Relaxed structures from a DFT study of perovskite SrZrO3 with 2 K for Sr and 1 O vacancy in 8 formula units; lowest arrangement found, stress-free

They can include metastable forms, forms that only their symmetry keeps from distorting, and reference structures, such as a clean host or a free molecule. Many lattices were held, and may come from another functional. Learned potentials proposed many of the starting structures, and made any amorphous part.

A crystal, started in the perovskite structure (K2Sr6Zr8O23), loosely relaxed in PBEsol with the lattice free:
{"group": "Amm2", "cell": {"a": 8.217, "b": 11.626, "c": 11.594}, "sites": [["K", "2a", 0, 0, 0.4968], ["K", "2b", 0.5, 0, 0.494], ["O", "2a", 0, 0, 0.2706], ["O", "2a", 0, 0, 0.7977], ["O", "2b", 0.5, 0, 0.2136], ["O", "4d", 0, 0.2382, 0.962], ["O", "4e", 0.5, 0.2398, 0.0332], ["O", "8f", 0.2102, 0.1218, 0.119], ["O", "8f", 0.2367, 0.128, 0.6303], ["O", "8f", 0.2769, 0.1352, 0.3629], ["O", "8f", 0.3103, 0.1202, 0.8688], ["Sr", "2a", 0, 0, 0.0181], ["Sr", "2b", 0.5, 0, 0.9968], ["Sr", "4d", 0, 0.2298, 0.2473], ["Sr", "4e", 0.5, 0.2432, 0.25], ["Zr", "4c", 0.2303, 0, 0.753], ["Zr", "4c", 0.2524, 0, 0.2497], ["Zr", "8f", 0.2529, 0.2486, 0.9973]]}

A crystal, started in the perovskite structure (K2Sr6Zr8O23), loosely relaxed in PBEsol with the lattice free:
{"group": "Pm", "cell": {"a": 8.167, "b": 8.245, "c": 8.199, "beta": 90.56}, "sites": [["K", "1a", 0.0057, 0, 0.9944], ["K", "1b", 0.0039, 0.5, 0.4968], ["O", "1a", 0.2282, 0, 0.7155], ["O", "1a", 0.3009, 0, 0.2671], ["O", "1a", 0.6915, 0, 0.197], ["O", "1a", 0.7815, 0, 0.7504], ["O", "1b", 0.2061, 0.5, 0.2254], ["O", "1b", 0.287, 0.5, 0.7715], ["O", "1b", 0.7001, 0.5, 0.7223], ["O", "2c", 0.0017, 0.28, 0.7364], ["O", "2c", 0.2439, 0.2318, 0.0011], ["O", "2c", 0.2934, 0.2673, 0.5], ["O", "2c", 0.5035, 0.2081, 0.7806], ["O", "2c", 0.5101, 0.3124, 0.233], ["O", "2c", 0.7257, 0.2338, 0.493], ["O", "2c", 0.7756, 0.3096, 0.0077], ["O", "2c", 0.9957, 0.2164, 0.2807], ["Sr", "1a", 0.4573, 0, 0.9946], ["Sr", "1a", 0.4873, 0, 0.5257], ["Sr", "1a", 0.9915, 0, 0.5189], ["Sr", "1b", 0.0201, 0.5, 0.9744], ["Sr", "1b", 0.4942, 0.5, 0.4939], ["Sr", "1b", 0.5074, 0.5, 0.9906], ["Zr", "2c", 0.2475, 0.2522, 0.2519], ["Zr", "2c", 0.2509, 0.2518, 0.7474], ["Zr", "2c", 0.7447, 0.2283, 0.2414], ["Zr", "2c", 0.7495, 0.2533, 0.751]]}

A crystal, started in the perovskite structure (K2Sr6Zr8O23), loosely relaxed in PBEsol with the lattice free:
{"group": "Pm", "cell": {"a": 8.17, "b": 8.212, "c": 8.234, "beta": 90.08}, "sites": [["K", "1b", 0.5058, 0.5, 0.4986], ["K", "1b", 0.9806, 0.5, 0.5021], ["O", "1a", 0.2934, 0, 0.7401], ["O", "1a", 0.6968, 0, 0.7277], ["O", "1a", 0.8002, 0, 0.2605], ["O", "1b", 0.2046, 0.5, 0.7843], ["O", "1b", 0.2989, 0.5, 0.2174], ["O", "1b", 0.7114, 0.5, 0.2121], ["O", "1b", 0.7708, 0.5, 0.7816], ["O", "2c", 0.2276, 0.2163, 0.4887], ["O", "2c", 0.2425, 0.2007, 0.0055], ["O", "2c", 0.4867, 0.1871, 0.2515], ["O", "2c", 0.4868, 0.2883, 0.7528], ["O", "2c", 0.7301, 0.2212, 0.9959], ["O", "2c", 0.7462, 0.2526, 0.4955], ["O", "2c", 0.9884, 0.2013, 0.7573], ["O", "2c", 0.998, 0.2782, 0.2253], ["Sr", "1a", 0.4885, 0, 0.5018], ["Sr", "1a", 0.4927, 0, 0.9852], ["Sr", "1a", 0.9736, 0, 0.517], ["Sr", "1a", 0.9752, 0, 0.9935], ["Sr", "1b", 0.5067, 0.5, 0.9711], ["Sr", "1b", 0.9761, 0.5, 0.0004], ["Zr", "2c", 0.2381, 0.2451, 0.7483], ["Zr", "2c", 0.2477, 0.267, 0.2444], ["Zr", "2c", 0.7375, 0.2501, 0.7446], ["Zr", "2c", 0.74, 0.2465, 0.2461]]}

A crystal, started in the perovskite structure (K2Sr6Zr8O23), loosely relaxed in PBEsol with the lattice free:
{"group": "Pm", "cell": {"a": 8.193, "b": 8.23, "c": 8.201, "beta": 90.06}, "sites": [["K", "1b", 0.5049, 0.5, 0.4785], ["K", "1b", 0.5118, 0.5, 0.9986], ["O", "1a", 0.2869, 0, 0.2412], ["O", "1a", 0.7109, 0, 0.2126], ["O", "1a", 0.8105, 0, 0.7621], ["O", "1b", 0.1952, 0.5, 0.2476], ["O", "1b", 0.2998, 0.5, 0.745], ["O", "1b", 0.7328, 0.5, 0.7227], ["O", "1b", 0.7884, 0.5, 0.2602], ["O", "2c", 0.0059, 0.2868, 0.7232], ["O", "2c", 0.2226, 0.2114, 0.9856], ["O", "2c", 0.253, 0.2072, 0.5028], ["O", "2c", 0.492, 0.2727, 0.23], ["O", "2c", 0.4951, 0.1873, 0.7577], ["O", "2c", 0.7389, 0.2172, 0.4933], ["O", "2c", 0.7766, 0.2673, 0.9929], ["O", "2c", 0.9937, 0.2036, 0.26], ["Sr", "1a", 0.4832, 0, 0.0089], ["Sr", "1a", 0.4962, 0, 0.4827], ["Sr", "1a", 0.9785, 0, 0.0204], ["Sr", "1a", 0.982, 0, 0.4889], ["Sr", "1b", 0.9757, 0.5, 0.9948], ["Sr", "1b", 0.9757, 0.5, 0.4959], ["Zr", "2c", 0.2415, 0.2463, 0.2461], ["Zr", "2c", 0.2543, 0.2672, 0.7446], ["Zr", "2c", 0.74, 0.2508, 0.2434], ["Zr", "2c", 0.7455, 0.2456, 0.7444]]}

A crystal, started in the perovskite structure (K2Sr6Zr8O23), loosely relaxed in PBEsol with the lattice free:
{"group": "Pm", "cell": {"a": 8.163, "b": 8.228, "c": 8.214, "beta": 90.11}, "sites": [["K", "1b", 0.4842, 0.5, 0.0058], ["K", "1b", 0.9922, 0.5, 0.4874], ["O", "1a", 0.1973, 0, 0.2293], ["O", "1a", 0.3002, 0, 0.7701], ["O", "1a", 0.7885, 0, 0.2602], ["O", "1b", 0.2093, 0.5, 0.7395], ["O", "1b", 0.2667, 0.5, 0.2757], ["O", "1b", 0.6965, 0.5, 0.274], ["O", "1b", 0.7981, 0.5, 0.785], ["O", "2c", 0.2188, 0.2167, 0.5013], ["O", "2c", 0.2508, 0.263, 0.0007], ["O", "2c", 0.4849, 0.2045, 0.2698], ["O", "2c", 0.4963, 0.2789, 0.7167], ["O", "2c", 0.7115, 0.2, 0.9932], ["O", "2c", 0.7528, 0.217, 0.5112], ["O", "2c", 0.9827, 0.2871, 0.2158], ["O", "2c", 0.9848, 0.1897, 0.7686], ["Sr", "1a", 0.4693, 0, 0.0287], ["Sr", "1a", 0.4731, 0, 0.5003], ["Sr", "1a", 0.9783, 0, 0.016], ["Sr", "1a", 0.9883, 0, 0.5029], ["Sr", "1b", 0.03, 0.5, 0.0043], ["Sr", "1b", 0.4732, 0.5, 0.4941], ["Zr", "2c", 0.2322, 0.2499, 0.2533], ["Zr", "2c", 0.2411, 0.2464, 0.7517], ["Zr", "2c", 0.7362, 0.2464, 0.2559], ["Zr", "2c", 0.745, 0.2679, 0.758]]}

A crystal, started in the perovskite structure (K2Sr6Zr8O23), relaxed in PBEsol with the lattice free:
{"group": "Pm", "cell": {"a": 8.201, "b": 8.213, "c": 8.206, "beta": 90.13}, "sites": [["K", "1a", 0.0018, 0, 0.9949], ["K", "1a", 0.01, 0, 0.5068], ["O", "1a", 0.231, 0, 0.7784], ["O", "1a", 0.2806, 0, 0.2189], ["O", "1a", 0.7088, 0, 0.2347], ["O", "1a", 0.7672, 0, 0.7379], ["O", "1b", 0.239, 0.5, 0.3027], ["O", "1b", 0.2895, 0.5, 0.7162], ["O", "1b", 0.6926, 0.5, 0.7398], ["O", "2c", 0.246, 0.2913, 0.9983], ["O", "2c", 0.2794, 0.2184, 0.4979], ["O", "2c", 0.5003, 0.2116, 0.7677], ["O", "2c", 0.5075, 0.3039, 0.2293], ["O", "2c", 0.7344, 0.2821, 0.4876], ["O", "2c", 0.7641, 0.2927, 0.0006], ["O", "2c", 0.9939, 0.2754, 0.2573], ["O", "2c", 0.9996, 0.2978, 0.7338], ["Sr", "1a", 0.4758, 0, 0.9825], ["Sr", "1a", 0.4892, 0, 0.5244], ["Sr", "1b", 0.0042, 0.5, 0.4981], ["Sr", "1b", 0.008, 0.5, 0.9881], ["Sr", "1b", 0.4934, 0.5, 0.492], ["Sr", "1b", 0.4944, 0.5, 0.9786], ["Zr", "2c", 0.2472, 0.2507, 0.7461], ["Zr", "2c", 0.251, 0.2551, 0.2483], ["Zr", "2c", 0.7456, 0.237, 0.2427], ["Zr", "2c", 0.7494, 0.2553, 0.7456]]}

A crystal, started in the perovskite structure (K2Sr6Zr8O23), relaxed in r2SCAN+rVV10 with the lattice free:
{"group": "Pm", "cell": {"a": 8.219, "b": 8.229, "c": 8.227, "beta": 90.13}, "sites": [["K", "1a", 0.0019, 0, 0.9956], ["K", "1a", 0.009, 0, 0.5063], ["O", "1a", 0.2312, 0, 0.7775], ["O", "1a", 0.282, 0, 0.2198], ["O", "1a", 0.7085, 0, 0.234], ["O", "1a", 0.7668, 0, 0.7414], ["O", "1b", 0.2388, 0.5, 0.2996], ["O", "1b", 0.2872, 0.5, 0.7167], ["O", "1b", 0.6954, 0.5, 0.7391], ["O", "2c", 0.2453, 0.2898, 0.9982], ["O", "2c", 0.2785, 0.2197, 0.4976], ["O", "2c", 0.5002, 0.2133, 0.7672], ["O", "2c", 0.5076, 0.3031, 0.2295], ["O", "2c", 0.7333, 0.2791, 0.4879], ["O", "2c", 0.7636, 0.2924, 0.001], ["O", "2c", 0.9937, 0.2744, 0.2579], ["O", "2c", 0.9994, 0.2961, 0.7335], ["Sr", "1a", 0.4786, 0, 0.9826], ["Sr", "1a", 0.4903, 0, 0.5213], ["Sr", "1b", 0.0057, 0.5, 0.4991], ["Sr", "1b", 0.0085, 0.5, 0.9885], ["Sr", "1b", 0.4928, 0.5, 0.493], ["Sr", "1b", 0.4944, 0.5, 0.9784], ["Zr", "2c", 0.2471, 0.25, 0.7461], ["Zr", "2c", 0.2512, 0.2548, 0.248], ["Zr", "2c", 0.746, 0.2369, 0.2428], ["Zr", "2c", 0.7497, 0.255, 0.7459]]}

A crystal, started in the perovskite structure (K2Sr6Zr8O23), relaxed in LDA with the lattice free:
{"group": "Pm", "cell": {"a": 8.13, "b": 8.133, "c": 8.138, "beta": 90.15}, "sites": [["K", "1a", 0.9877, 0, 0.4928], ["K", "1a", 0.9987, 0, 0.0039], ["O", "1a", 0.2295, 0, 0.2661], ["O", "1a", 0.2958, 0, 0.7638], ["O", "1a", 0.7209, 0, 0.7831], ["O", "1a", 0.7724, 0, 0.2179], ["O", "1b", 0.311, 0.5, 0.2603], ["O", "1b", 0.7075, 0.5, 0.2847], ["O", "1b", 0.7622, 0.5, 0.6926], ["O", "2c", 0.0002, 0.3006, 0.2665], ["O", "2c", 0.0062, 0.2756, 0.7429], ["O", "2c", 0.2352, 0.2935, 0.9999], ["O", "2c", 0.2653, 0.2848, 0.5127], ["O", "2c", 0.493, 0.3064, 0.7713], ["O", "2c", 0.4993, 0.2083, 0.2318], ["O", "2c", 0.7188, 0.2151, 0.502], ["O", "2c", 0.7535, 0.2935, 0.0017], ["Sr", "1a", 0.5071, 0, 0.4757], ["Sr", "1a", 0.5254, 0, 0.0162], ["Sr", "1b", 0.506, 0.5, 0.0219], ["Sr", "1b", 0.5061, 0.5, 0.509], ["Sr", "1b", 0.9917, 0.5, 0.012], ["Sr", "1b", 0.9986, 0.5, 0.5026], ["Zr", "2c", 0.2503, 0.2555, 0.2545], ["Zr", "2c", 0.255, 0.2376, 0.7575], ["Zr", "2c", 0.7492, 0.2552, 0.7515], ["Zr", "2c", 0.7525, 0.2506, 0.2543]]}
